Crystal, Case, Functional, Remark, Result
"SiO₂(101) (α-cristobalite, 4.9 single silanols/nm²)", "band of the antisymmetric C-H stretch of CH3 bonded to Si (6 modes per cell) at the reacting site before the step O-SiMe3* + MoO2Cl2 → O-MoO2Cl* + SiMe3Cl (earlier: SiMe3(NMe2) binds at O-H and loses NMe2 as HNMe2), cell area 1.6 nm²", rev-vdW-DF2, such values missed their lab check in r2SCAN+rVV10, harmonic wavenumber (intensity-weighted mean) 3010 cm-1
β-Si₃N₄(0001) with 6.0 OH/nm² and 6.0 NH/nm², "band of the bend of OH bonded to Si (mixed with the antisymmetric Si-N stretch of NH bonded to two Si; Si-O stretch of OH bonded to Si; the higher in wavenumber of 2 such; one mode per cell) at the reacting site after the step O-H* + HfCl4 → O-HfCl3* + HCl, cell area 1.5 nm²", r2SCAN+rVV10, such values missed their lab check in r2SCAN+rVV10; the product may have lower forms, harmonic wavenumber 970 cm-1
"OH-covered monoclinic HfO₂(-111) (2.3 terminal OH nm⁻², 2.3 bridging OH nm⁻²)", "band of the Hf-O stretch of OH bonded to Hf and Ru (one mode per cell) at the reacting site after the step O-H* + Ru(EtCp)(dmpd) → O-Ru(EtCp)* + Hdmpd (dmpd = 2,4-dimethylpentadienyl), cell area 1.3 nm²", r2SCAN+rVV10, such values missed their lab check in r2SCAN+rVV10; the product may have lower forms, harmonic wavenumber 516 cm-1